First-principles data

ZrAsS (Immm), (100) facet, 7.2 Å thick
functional: r2SCAN+SOC
work function: 4.3 eV

Mg2PdAu8 (C2/m), (001) facet, 18.6 Å thick
functional: r2SCAN+rVV10
work function: 4.8 eV